Calculated properties

orthorhombic ordered Mg₀.₂₅Zn₀.₇₅S (No. 31), (1 0 0) surface plane, 9.6 Å thick film / PBE+D3(BJ) / ionization energy 6.01 eV
ordered Ba₀.₅Sr₀.₅O, (112̄0)-oriented slab, t_film ≈ 8 Å, surface ∥ parent {110}_cubic, outermost Ba → Pb / DFT-PBE / ionization energy 3.97 eV